According to PBEsol, VFe2Ni2 in C2/m (remark: not the ground state; doubtful) has a mean distance from Ni to its 12 nearest neighbours of 2.488 Å.